Simulation summary

| formula | symmetry | system | theory | volume [Å³/atom] |
|---|---|---|---|---|
| MgAu$_{2}$Cl$_{4}$ | P2/m, no. 10 | - | r2SCANh | 28.3 |
| (NH$_{4}$)$_{8}$(SeO$_{3}$I)(IO$_{4}$)$_{7}$ | P1, no. 1 | - | HSE06+D3 | 11.4 |
| MgMo3N4 | P63mc | - | DFT-PBEsol | 9.9 |
| La$_{2}$MgO$_{2}$Se$_{2}$ | P4$_{2}$/nmc, no. 137 | - | r2SCAN+rVV10 | 21.6 |
| Zr$_{3}$O$_{4}$ | I-4m2, no. 119 | - | DFT-r2SCAN | 12.2 |
| Ti$_{2}$VN$_{3}$ | C2/m, no. 12 | - | revTPSS | 9.2 |
| Bi$_{16}$O$_{23}$ | P1, no. 1 | non-spin-polarized | DFT-r2SCAN | 17.1 |
| CaSiF6 | P63/m | - | DFT-r2SCAN | 13.0 |
| LiMgAl$_{4}$V$_{6}$O$_{16}$ | C222$_{1}$, no. 20 | - | DFT-r2SCAN | 9.8 |
| Lu$_{3}$Ag$_{2}$Zn$_{2}$ | I4/mmm, no. 139 | - | DFT-r2SCAN | 20.4 |
| ScZr2Ru4Bi | I4/mmm | - | r2SCAN+rVV10 | 16.9 |
| K$_{2}$ZnZrSe$_{3}$S | Pm, no. 6 | - | DFT-r2SCAN | 25.8 |